When an In atom (bonded to 5 O at 2.06 to 2.19 Å) in non-crystalline In–Ga–Zn oxide with [In]:[Ga]:[Zn] = 4:2:3 (defect-free, melt-quenched sample 6) is calculated with HSE06 on r²SCAN geometries (remark: such values missed their lab check, which had only other elements; a learned potential made the glass), the quadrupole coupling C_Q of ¹¹⁵In is 177 MHz.
We ran r²SCAN+rVV10 on a free-standing (001) film of 6 cation layers cut from monoclinic (P21/c) HfO2 (2×1 cell, bare, doped with 1 Si for Hf per 53 Å² cell, dopants in the outermost cation layer) (remark: not checked against measurements; includes a lasting rearrangement of the host; the k-mesh can miss a band edge) and found that its ionisation energy (face near the dopants) is 7.76 eV, its ionisation energy (far face) is 6.91 eV, its electron affinity (face near the dopants) is 4.07 eV, its electron affinity (far face) is 3.22 eV and its calculated band gap (counting any surface states) is 3.69 eV.
When Cr on Si's site in TiSi2 in Fddd (with a the shortest axis and c the longest) is calculated with r2SCAN (remark: not checked against measurements; it's magnetic in only some functionals), the formation energy relative to that of Cr's most stable site (extreme Ti-rich limit, where a native defect costs no energy) is 0.00 eV, the formation energy relative to that of Cr's most stable site (extreme Si-rich limit, where a native defect costs no energy) is 5.22 eV and the formation energy relative to that of Cr's most stable site (chemical potentials midway between their two extremes) is 2.48 eV.
When the elementary step H2O(ad) → OH(ad) + H(ad) on acac-modified Ru(10-15) (ligand density 1.8 nm⁻²) (1.69 nm² cell, acac: acetylacetonate) is calculated with RPBE//rev-vdW-DF2 (remark: the barrier may be far too high, as the path may not begin at the reactant's lowest pose; any barrier to entering the layer is left out), the energy of the transition state relative to the gas-phase reactant is 0.53 eV.
When Cu-site C in cuprite (cuprous oxide) is calculated with r²SCAN with HSE06 band edges + a hydrogenic model with r²SCAN's band mass (remark: spin-orbit coupling matters here, and is left out), the transition level above valence band (+1/0) is 1.88 eV and the transition level below conduction band (+1/0) is 0.15 eV.
We ran LAK on r²SCAN geometries on a Zn atom (bonded to 4 O at 1.93 to 2.07 Å) in amorphous In-Zn oxide (In:Zn = 1:3) (defect-free, quenched sample 2) (remark: such values missed their lab check; a learned potential made the glass) and found that its quadrupole coupling C_Q of ⁶⁷Zn is 22.5 MHz.
When the etch step (*Ge)GeF3 + HF(g) + HF(g) → *GeH + GeF4(g) + HF(g) (HF breaking the last Ge-Ge back bond, with a second HF as the proton's relay; once the site has reacted with 2 HF) on (100) germanium with a 2×1 dimer reconstruction and every dimer atom singly H-terminated (1.28 nm² supercell) is calculated with HSE06-D3(BJ)//r²SCAN+rVV10 (remark: its k-points omit Γ, so the gap may be too wide; other bonds change too; the saddle covers only part of the step), the calculated gap of the thin slab with its surface states (at the transition state) is 1.80 eV.
When an interstitial As atom in 3C-silicon carbide in F-43m (q = +5, n_def = 1 × 10²⁰ cm⁻³, no scattering by free carriers) is calculated with PBEsol (partly with r²SCAN force constants) + T-matrix and Boltzmann transport (remark: the same calculation in r2SCAN missed its lab check on dopants that give free carriers; the defect's scattering is probably a little low), the mean phonon-defect scattering rate (2 THz) is 1.1 ns⁻¹, the mean phonon-defect scattering rate (3 THz) is 7.5 ns⁻¹, the mean phonon-defect scattering rate (4 THz) is 42 ns⁻¹, the mean phonon-defect scattering rate (6 THz) is 320 ns⁻¹, the mean phonon-defect scattering rate (8 THz) is 250 ns⁻¹ and the mean phonon-defect scattering rate (12 THz) is 270 ns⁻¹.
When vapor-phase SiCl3(OAc) splitting into neutral SiCl3 and OAc fragments is calculated with ωB97M-V//ωB97X-D3(BJ) (remark: not checked against measurements), the bond dissociation energy at 0 K is 5.09 eV.
We ran optB88-vdW//r²SCAN+rVV10 on a full inhibitor layer of trichloro(propyl)silane (bound by Si(nPr)Cl3 + H* → SiC3H7Cl2* + HCl) on amorphous Al2O3 with 7.2 OH per 100 Å² of surface (2.7 molecules per nm² in a 1.11 nm² surface cell) (remark: r2SCAN+rVV10 missed its lab check on layers' densities and losses; one patch of a glass that a learned potential made; the slab has a lower form) and found that its mean reaction energy per molecule is -1.08 eV and its reaction energy of putting back the most weakly held molecule is -1.06 eV.
We ran PBEsol on Ca/Hf co-substituted wurtzite GaN with cation-site fractions of 16.7% Ca and 16.7% Hf ((0001) film, +2% biaxial strain, one Ga32Ca8Hf8N48 SQS) (remark: not checked against measurements) and found that its electromechanical coupling kt² is 13.2 %.
We ran PBEsol on Zr2PdH2 in I4/mmm (r2SCAN structure) and found that its product ρλ of resistivity and mean free path (constant mean free path, along a) is 9.17 ×10⁻¹⁶ Ω m², its product ρλ of resistivity and mean free path (constant mean free path, along c) is 9.34 ×10⁻¹⁶ Ω m² and its product ρλ of resistivity and mean free path (constant mean free path, from the conductivity's mean over directions) is 9.22 ×10⁻¹⁶ Ω m².